| Crystal | System | Functional | Remark | Leaving-group distance d(Si–H_lg) at the attacked Si [Å] | Distance between the attacked Si and the Cl of the molecule [Å] | Distance between the attacking molecule's chlorine and the transferring hydrogen [Å] | Internuclear distance r between the leaving and transferred H atoms [Å] |
|---|---|---|---|---|---|---|---|
| silicon-rich hydrogenated amorphous silicon nitride (SiN:H) with 13% H (modelled as Si52N56H16) | reaction Si-H + HCl → Si-Cl + H2 of one molecule with one Si-H bond, at one 1.5 Å bond picked for a low transition state and for a low product, with the attacked Si bonded to 1 H, 2 N and 1 Si, and the leaving H to 1 Si, with the molecule beside it, before it reacts | r2SCAN+rVV10 | the glass is a bond-switching model | 1.53 | 3.75 | 1.34 | 1.27 |